First-principles data

Within DFT-PBEsol, the band of the umbrella of CH3 bonded to Si (12 modes per cell) on α-cristobalite SiO$_2$(101) with a trimethylsiloxy grafting density of 2.4 nm⁻² and 2.4 OH groups per nm² (1.6 nm² cell) (remark: not checked against measurements; one of several forms of this termination; rough, from few k-points) is found to have an infrared intensity (per cell, summed over both in-plane directions) of 520 km/mol.

The band of the Si-Si stretch of SiH3 bonded to Si (mixed with the motion of the slab's own bonds; one mode per cell) at the reacting site after the step SiH4(g) → SiH3* + H* (at two bonded surface atoms (bare Si and bare Si)) on otherwise H-terminated Si(110) (1.3 nm² cell) was studied in DFT-PBEsol (remark: not checked against measurements; the product may have lower forms; less sure, as it couples to atoms that were held), where its infrared intensity (per cell, field normal to the surface) equals 0.2 km/mol.